Calculated properties

Mn$_{7}$Rh$_{3}$ [No. 65] by r2SCAN meta-GGA -> net magnetization 0.0 μ_B/atom